1. Nb4C3 [R3m, No. 160], (11-20) face, d_slab = 4.7 Å: PBE DOS near EF (about ±0.2 eV) 0.650 states/eV per atom
2. diniobium carbide (Nb2C), film with its surfaces parallel to the (10-10) planes, around 8 angstroms thick, outermost niobium swapped out for tantalum: PBEsol work function 3.74 eV
3. ferric oxide (Fe2O3) [R-3c, No. 167]: PBE DOS near EF (about ±0.2 eV) 0.785 states/eV per atom, spin polarisation in the vicinity of the Fermi level -98.66 %, maximum spin magnetic moment on a single atom 0.864 μB [observed: ordered moment = 5 μB (α, corundum, for Fe, approximate, neutron diffraction)]
4. GeSb2Se2Te2 [R-3m, No. 166], (10-11) face, d_slab = 7.1 Å: PBEsol DOS near EF (about ±0.2 eV) 0.364 states/eV per atom
5. zinc silicon nitride (ZnSiN2) [P3m1, No. 156]: PBEsol lowest zone-centre optic mode frequency (negative when imaginary) 162.0 1/cm
6. gold (Au) [Fm-3m, No. 225], (111) face, d_slab = 16.5 Å: WC (remark: doubtful: it includes the strain energy of another functional's geometry) γ_surf 0.95 J/m^2 [observed: Au (Fm-3m): mean surface energy = 1.41 J/m² (near melting point)]
7. PtCuAl4 [I422], (100) surface, 12.2 Å film: PBEsol DOS near EF (about ±0.2 eV) 0.408 states/eV per atom
8. Ga2AsBr [Pmn2_1, No. 31]: PBEsol S-wave velocity of the polycrystalline material 1.459 km s⁻¹, Debye temperature ΘD from the average sound velocity 161.0 K
9. WVS4 [Pmmn, No. 59]: optB88-vdW calculated energy band gap 0.00 eV
10. HfTaSe4 [P2/m, No. 10]: optB88-vdW DOS near EF (about ±0.2 eV) 0.348 states/eV per atom
11. AlN [F-43m], (110) surface, 10.8 Å film: PBE (remark: doubtful: it includes the strain energy of another functional's geometry) γ_surf 2.29 J/m^2
12. lanthanum monoselenide (LaSe), film with its surfaces parallel to the (001) planes, around 9 angstroms thick, outermost lanthanum swapped out for manganese: PW91 DOS near EF (about ±0.2 eV) 0.451 states/eV per atom, spin polarisation in the vicinity of the Fermi level -69.46 %, maximum spin magnetic moment on a single atom 4.347 μB